Computed values

formula  case  theory  remark  result
clean β-Mo₂N(001)  ordered monolayer of the phosphonic acid C6H7O3P (R-PO(OH)2 → RPO3H* + ½ H2, R = phenyl), 3.69 molecules/nm², 2 per cell  rev-vdW-DF2  not checked against measurements; r2SCAN+rVV10's magnetism here may be an artefact; the uncoated surface has a lower, rebuilt form; protons moved, so the layer isn't quite the equation's product  energy change per molecule on reaction of the gas with the uncoated surface (negative if energy is released) -3.58 eV; SAM formation energy per area vs the unfunctionalized surface and gas-phase precursor (favorable when negative) -13.2 eV/nm²
bare Ta(110)  ordered monolayer of the thiol C11H24OS (R-SH → RS* + ½ H2, R = 11-hydroxyundecyl), 5.21 molecules per nm², 2 per cell  rev-vdW-DF2  not checked against measurements  energy change per molecule on reaction of the gas with the uncoated surface (negative if energy is released) -3.59 eV; SAM formation energy per area vs the unfunctionalized surface and gas-phase precursor (favorable when negative) -18.7 eV/nm²; WF of the uncoated surface 5.06 eV
unmodified aluminum (111)  ordered monolayer of the carboxylic acid C12H24O3 (R-COOH → RCOO* + ½ H2, R = 11-hydroxyundecyl), 4.84 molecules/nm², 1 per cell  r²SCAN+rVV10 on rev-vdW-DF2 geometries  not checked against measurements; a thicker slab binds a little more weakly  energy change per molecule on reaction of the gas with the uncoated surface (negative if energy is released) -2.72 eV
clean RuAl(110) surface  ordered monolayer of C6H6O (R-OH → RO* + ½ H2, R = phenyl), 3.99 molecules/nm², 2 per cell  optB88-vdW on rev-vdW-DF2 geometries  not checked against measurements; r2SCAN+rVV10's magnetism here may be an artefact  energy change per molecule on reaction of the gas with the uncoated surface (negative if energy is released) -1.43 eV
bare MgO(100)  ordered monolayer of the alcohol C10H5F17O (R-OH → RO* + H*, R = 1H,1H,2H,2H-perfluorodecyl, H* on a surface anion), 3.25 molecules per nm², 2 per cell  rev-vdW-DF2  not checked against measurements; protons moved, so the layer isn't quite the equation's product  energy change per molecule on reaction of the gas with the uncoated surface (negative if energy is released) -1.50 eV; SAM formation energy per area vs the unfunctionalized surface and gas-phase precursor (favorable when negative) -4.9 eV/nm²
bare rutile SnO2(110)  ordered monolayer of the sulfonic acid C10H5F17O3S (R-SO3H → RSO3* + H*, R = 1H,1H,2H,2H-perfluorodecyl, H* on a surface anion), 2.33 molecules per nm², 1 per cell  BEEF-vdW on rev-vdW-DF2 geometries  not checked against measurements; sensitive to the slab's thickness  energy change per molecule on reaction of the gas with the uncoated surface (negative if energy is released) -3.40 eV
unmodified rhodium (111)  ordered monolayer of the thiol C10H5F17S (R-SH → RS* + ½ H2, R = 1H,1H,2H,2H-perfluorodecyl), 3.22 molecules/nm², 2 per cell  r²SCAN+rVV10 on rev-vdW-DF2 geometries  not checked against measurements  energy change per molecule on reaction of the gas with the uncoated surface (negative if energy is released) -3.02 eV; WF of the uncoated surface 5.24 eV
unmodified iridium (111)  ordered monolayer of the amine C4H11N (R-NH2 → RNH2*, R = butyl), 4.49 molecules/nm², 2 per cell  optB88-vdW on rev-vdW-DF2 geometries  not checked against measurements; a thicker slab probably binds a little more strongly  energy change per molecule on reaction of the gas with the uncoated surface (negative if energy is released) -1.44 eV
bare Cu(110)  ordered monolayer of the thiol C10H5F17S (R-SH → RS* + ½ H2, R = 1H,1H,2H,2H-perfluorodecyl), 3.72 molecules per nm², 2 per cell  BEEF-vdW on rev-vdW-DF2 geometries  not checked against measurements; without the metal adatoms that real thiolates bind; a thicker slab binds a little more weakly  energy change per molecule on reaction of the gas with the uncoated surface (negative if energy is released) -2.02 eV
pristine (-111) facet of monoclinic-phase HfO₂  ordered monolayer of the phosphonic acid C6H2F5O3P (R-PO(OH)2 → RPO3H* + H*, R = pentafluorophenyl, H* on a surface anion), 3.44 molecules/nm², 3 per cell  r²SCAN+rVV10 on rev-vdW-DF2 geometries  not checked against measurements  energy change per molecule on reaction of the gas with the uncoated surface (negative if energy is released) -3.87 eV
4H-SiC(0001) with one OH on every top-layer Si atom  ordered monolayer of the silanetriol C7H10O3Si (O-H* + R-Si(OH)3 → O-Si(OH)2R* + H2O, R = benzyl), 4.88 molecules/nm², 2 per cell  BEEF-vdW on rev-vdW-DF2 geometries  not checked against measurements; on the hexagonally stacked one of this polytype's two terraces; the silanes aren't cross-linked  energy change per molecule on reaction of the gas with the uncoated surface (negative if energy is released) 0.84 eV
(110) face of Si with one Si–H bond per top-layer atom  ordered monolayer of the alkene C12H7F17 (Si-H* + R-CH=CH2 → Si-CH2CH2R*, R = 1H,1H,2H,2H-perfluorodecyl), 2.39 molecules/nm², 1 per cell  BEEF-vdW on rev-vdW-DF2 geometries  not checked against measurements  energy change per molecule on reaction of the gas with the uncoated surface (negative if energy is released) -1.99 eV
clean TiC(100) surface  ordered monolayer of the amine C12H27N (R-NH2 → RNH2*, R = dodecyl), 3.57 molecules/nm², 1 per cell  BEEF-vdW on rev-vdW-DF2 geometries  not checked against measurements  energy change per molecule on reaction of the gas with the uncoated surface (negative if energy is released) -1.17 eV; WF of the uncoated surface 4.66 eV
bare CoSi2(111), ending in a Si-Co-Si trilayer  ordered monolayer of the amine C10H6F17N (R-NH2 → RNH2*, R = 1H,1H,2H,2H-perfluorodecyl), 3.28 molecules/nm², 2 per cell  r²SCAN+rVV10 on rev-vdW-DF2 geometries  not checked against measurements  energy change per molecule on reaction of the gas with the uncoated surface (negative if energy is released) -1.73 eV; WF of the uncoated surface 5.34 eV
unmodified platinum (111)  ordered monolayer of the thiol C12H23F3S (R-SH → RS* + ½ H2, R = 12,12,12-trifluorododecyl), 3.75 molecules/nm², 1 per cell  optB88-vdW on rev-vdW-DF2 geometries  not checked against measurements  energy change per molecule on reaction of the gas with the uncoated surface (negative if energy is released) -2.96 eV
unmodified gold (111)  ordered monolayer of the carboxylic acid C13H10O2 (R-COOH → RCOO* + ½ H2, R = biphenyl-4-yl), 4.58 molecules/nm², 2 per cell  optB88-vdW on rev-vdW-DF2 geometries  not checked against measurements; without the herringbone reconstruction  energy change per molecule on reaction of the gas with the uncoated surface (negative if energy is released) -0.77 eV
unmodified silver (111)  ordered monolayer of the carboxylic acid C12H24O3 (R-COOH → RCOO* + ½ H2, R = 11-hydroxyundecyl), 4.63 molecules/nm², 1 per cell  r²SCAN+rVV10 on rev-vdW-DF2 geometries  not checked against measurements  energy change per molecule on reaction of the gas with the uncoated surface (negative if energy is released) -1.41 eV; WF of the uncoated surface 4.53 eV
bare (101)-oriented anatase TiO₂ substrate  ordered monolayer of C6H6O (R-OH → RO* + H*, R = phenyl, H* on a surface anion), 2.58 molecules/nm², 1 per cell  BEEF-vdW on rev-vdW-DF2 geometries  not checked against measurements  energy change per molecule on reaction of the gas with the uncoated surface (negative if energy is released) -0.93 eV
bare tetragonal SrTiO3(001), SrO-ended  ordered monolayer of C6H6O (R-OH → RO* + H*, R = phenyl, H* on a surface anion), 2.2 molecules per nm², 2 per cell  r²SCAN+rVV10 on rev-vdW-DF2 geometries  not checked against measurements  energy change per molecule on reaction of the gas with the uncoated surface (negative if energy is released) -2.21 eV
bare GaN(10-10)  ordered monolayer of the sulfonic acid C8H18O3S (R-SO3H → RSO3* + H*, R = octyl, H* on a surface anion), 4.06 molecules per nm², 2 per cell  rev-vdW-DF2  not checked against measurements  energy change per molecule on reaction of the gas with the uncoated surface (negative if energy is released) -4.01 eV; SAM formation energy per area vs the unfunctionalized surface and gas-phase precursor (favorable when negative) -16.3 eV/nm²
clean NiAl(110) surface  ordered monolayer of the alkyne C6H10 (R-C≡CH → RCC* + ½ H2, R = butyl), 3.46 molecules/nm², 2 per cell  optB88-vdW on rev-vdW-DF2 geometries  not checked against measurements  energy change per molecule on reaction of the gas with the uncoated surface (negative if energy is released) -1.42 eV
bare Co(0001)  ordered monolayer of the carboxylic acid C7H5F9O2 (R-COOH → RCOO* + ½ H2, R = 1H,1H,2H,2H-perfluorohexyl), 3.17 molecules per nm², 1 per cell  optB88-vdW on rev-vdW-DF2 geometries  not checked against measurements  energy change per molecule on reaction of the gas with the uncoated surface (negative if energy is released) -1.79 eV
unmodified niobium (110)  ordered monolayer of the carboxylic acid C7H6O2 (R-COOH → RCOO* + ½ H2, R = phenyl), 5.21 molecules/nm², 2 per cell  BEEF-vdW on rev-vdW-DF2 geometries  not checked against measurements; a carboxylate has bent over, and binds through its carbon too  energy change per molecule on reaction of the gas with the uncoated surface (negative if energy is released) -2.16 eV
pristine (001) facet of monoclinic-phase ZrO₂  ordered monolayer of C6H6O (R-OH → RO* + H*, R = phenyl, H* on a surface anion), 2.48 molecules/nm², 2 per cell  rev-vdW-DF2  not checked against measurements; the surface may rebuild to a lower form  energy change per molecule on reaction of the gas with the uncoated surface (negative if energy is released) -2.12 eV; SAM formation energy per area vs the unfunctionalized surface and gas-phase precursor (favorable when negative) -5.3 eV/nm²
bare β-Ga2O3(010)  ordered monolayer of the phosphonic acid C18H39O3P (R-PO(OH)2 → RPO3H* + H*, R = octadecyl, H* on a surface anion), 4.37 molecules per nm², 3 per cell  r²SCAN+rVV10 on rev-vdW-DF2 geometries  not checked against measurements; the uncoated surface has a lower, rebuilt form; protons moved, so the layer isn't quite the equation's product  energy change per molecule on reaction of the gas with the uncoated surface (negative if energy is released) -5.00 eV
clean AlN(10-10) surface  ordered monolayer of the carboxylic acid C7H6O2 (R-COOH → RCOO* + H*, R = phenyl, H* on a surface anion), 2.59 molecules/nm², 2 per cell  r²SCAN+rVV10 on rev-vdW-DF2 geometries  not checked against measurements  energy change per molecule on reaction of the gas with the uncoated surface (negative if energy is released) -5.11 eV
pristine (001) facet of monoclinic-phase WO₃  ordered monolayer of the phosphonic acid C11H26NO3P (R-PO(OH)2 → RPO3H* + H*, R = 11-aminoundecyl, H* on a surface anion), 3.69 molecules/nm², 2 per cell  r²SCAN+rVV10 on rev-vdW-DF2 geometries  not checked against measurements; protons moved, so the layer isn't quite the equation's product  energy change per molecule on reaction of the gas with the uncoated surface (negative if energy is released) -2.98 eV
clean hexagonal La₂O₃(0001)  ordered monolayer of the carboxylic acid C7H6O2 (R-COOH → RCOO* + H*, R = phenyl, H* on a surface anion), 2.99 molecules/nm², 2 per cell  BEEF-vdW on rev-vdW-DF2 geometries  not checked against measurements; includes a rearrangement of the surface  energy change per molecule on reaction of the gas with the uncoated surface (negative if energy is released) -1.90 eV
clean wz-ZnO(10-10) surface  ordered monolayer of the amine C12H27N (R-NH2 → RNH2*, R = dodecyl), 4.47 molecules/nm², 3 per cell  optB88-vdW on rev-vdW-DF2 geometries  not checked against measurements  energy change per molecule on reaction of the gas with the uncoated surface (negative if energy is released) -2.65 eV
pristine Ta-terminated θ-TaN (0001) surface  ordered monolayer of the thiol C4H10S (R-SH → RS* + ½ H2, R = butyl), 4.48 molecules/nm², 1 per cell  r²SCAN+rVV10 on rev-vdW-DF2 geometries  not checked against measurements; the uncoated surface has a lower, rebuilt form  energy change per molecule on reaction of the gas with the uncoated surface (negative if energy is released) -3.48 eV
clean β-Mo₂N-structure W₂N(001), tetragonal phase  ordered monolayer of the carboxylic acid C9H18O2 (R-COOH → RCOO* + ½ H2, R = octyl), 3.64 molecules/nm², 2 per cell  rev-vdW-DF2  not checked against measurements; the uncoated surface has a lower, rebuilt form  energy change per molecule on reaction of the gas with the uncoated surface (negative if energy is released) -3.31 eV; SAM formation energy per area vs the unfunctionalized surface and gas-phase precursor (favorable when negative) -12.1 eV/nm²
bare Ru(0001)  ordered monolayer of the sulfonic acid C6H6O3S (R-SO3H → RSO3* + ½ H2, R = phenyl), 3.17 molecules per nm², 1 per cell  r²SCAN+rVV10 on rev-vdW-DF2 geometries  not checked against measurements  energy change per molecule on reaction of the gas with the uncoated surface (negative if energy is released) -2.31 eV; WF of the uncoated surface 5.17 eV